| Formula | Case | Functional | Remark | Result |
|---|---|---|---|---|
| OH-covered SiO2 (101) surface (α-cristobalite model) with 4.9 (Si-O)3Si-OH groups per nm² | etch step (*NH)2(*O)SiF + H2O(g) → (*NH)(*O)SiF(OH) + *NH2 (H2O breaking the Si-N back bond; NH in place of two of the site's O neighbours), 1.63 nm² cell | ωB97M-V//r2SCAN+rVV10 | r2SCAN+rVV10 missed its lab check on barriers | Ea from the adsorbed state 1.50 eV; transition-state energy vs. reactants at infinite separation 0.90 eV; reverse barrier height referenced to an intermediate 1.01 eV |
| Si(100)-(2×1), with one Cl on each dimer atom | etch step (*O)(*Si)(*SiCl)SiCl + HCl(g) → (*Si)(*SiCl)SiCl2···*OH (HCl adding across the Si-O back bond; O inserted in one of its back bonds), 1.18 nm² cell | HSE06-D3(BJ)//r2SCAN+rVV10 | r2SCAN+rVV10 missed its lab check on barriers | Ea (from the adsorbed state) 1.30 eV; relative TS energy (separated reactants = 0) 1.13 eV; Ea,rev 0.04 eV; overall reaction barrier, taken as the greatest climb from any state to one after it 1.30 eV |